Calculated properties

- RhBr3 (space group C2/m): rev-vdW-DF2 (remark: without LO-TO splitting) maximum zone-center phonon frequency (no LO-TO splitting) 251 cm^-1
- monoclinic Ag$_2$TlInI$_4$ (space group P2/m), at the lattice parameters of Na$_2$TlInI$_4$: DFT-PBEsol (remark: without LO-TO splitting) maximum zone-center phonon frequency (no LO-TO splitting) 81 cm^-1
- trigonal HfV$_2$Rh$_9$ (space group P$\bar{3}$m1), ε$_{biax}$ = +1.6% in the (0001) plane, all other strains zero: MACE-MPA-0 (machine-learned potential) (remark: without LO-TO splitting) maximum zone-center phonon frequency (no LO-TO splitting) 217 cm^-1
- tetragonal ScAl$_2$N$_3$ (space group I$\bar{4}$m2): GAM average electron effective mass 0.51 m_e
- Rb3LaI6 (space group C2/m): SevenNet-0 (machine-learned potential) mean atomic volume 54.6 Å³/atom
- tetragonal In$_2$AsN (space group P4/mmm), at 8 GPa: DFT-PBEsol (remark: without LO-TO splitting) maximum zone-center phonon frequency (no LO-TO splitting) 292 cm^-1
- tetragonal CuAgZnGeS$_4$ (space group I$\bar{4}$), at the lattice parameters of CuAgZnSnS$_4$: DFT-PBEsol (remark: without LO-TO splitting) maximum zone-center phonon frequency (no LO-TO splitting) 329 cm^-1
- tetragonal Zr$_4$GaSi (space group I422): BEEF-vdW heat of formation -0.61 eV/atom
- rhombohedral BeMg$_3$STe$_3$ (space group R3m): PET-OMat-S (machine-learned potential) Voigt–Reuss–Hill shear modulus 16.98 GPa, VRH-averaged elastic modulus E 44.96 GPa, C11 68.96 GPa, C12 34.90 GPa, C13 25.88 GPa, C33 72.02 GPa
- AlB3As4 (space group R3m), at 8 GPa: DFT (LDA) D(E) averaged from about 0.2 eV below to about 0.2 eV above E$_F$ 0.113 states/eV per atom
- D022 TiAl$_3$: hybrid DFT (HSE06) (remark: without LO-TO splitting) maximum zone-center phonon frequency (no LO-TO splitting) 359 cm^-1
- cubic LiYCu$_4$ (space group F$\bar{4}$3m): DFT (LDA) heat of formation -0.21 eV/atom
- cubic YScIrNi (space group F$\bar{4}$3m): DFT (LDA) mean atomic volume 16.9 Å³/atom
- tetragonal Ti$_2$ZnGa (space group P4/mmm): hybrid DFT (HSE06) compression modulus 120 GPa
- tetragonal YLuV$_2$Se$_8$ (space group I$\bar{4}$), under biaxial strain of +0.75% in the (001) plane: BLYP strain energy E$_s$ 0.657 meV per atom, ⟨σ$_∥$⟩ (tension positive) 0.519 GPa
- trigonal Sc$_2$InAl$_3$N$_6$ (space group P$\bar{3}$m1): DFT-PBEsol compression modulus 227 GPa
- MgPtSi (space group P4/nmm), on the lattice of MgNiSi: DFT (r2SCAN) D(E) averaged from about 0.2 eV below to about 0.2 eV above E$_F$ 0.356 states/eV per atom
- chalcopyrite CuBS$_2$, under uniaxial strain of +1% in the [110] direction: vdW-DF strain energy E$_s$ 0.614 meV per atom, uniaxial stress (tension positive) 1.270 GPa
- rhombohedral MgCN$_2$ (space group R$\bar{3}$m), under uniaxial strain of -2% in the [11$\bar{2}$0] direction: hybrid DFT (HSE06) calculated energy band gap 4.91 eV
- K2AuI (space group Fm-3m): DFT (r2SCAN) heat of formation -1.01 eV/atom
- rhombohedral Li$_2$MgZnH$_6$ (space group R3), at 12 GPa: hybrid DFT (HSE06) mean atomic volume 7.3 Å³/atom
- D03-ordered Fe$_3$Al: HSE12s (remark: doubtful: the cells may be in different spin or electronic states, so their differences needn't come from the stated change; without LO-TO splitting) maximum zone-center phonon frequency (no LO-TO splitting) 304 cm^-1
- BeTe (space group F-43m), -1% uniaxial strain along [001]: DFT-PBEsol mean atomic volume 22.0 Å³/atom
- AlAsO4 (space group P3121), -0.75% biaxial strain in the (0001) plane: optB86b-vdW calculated minimum direct band gap 4.418 eV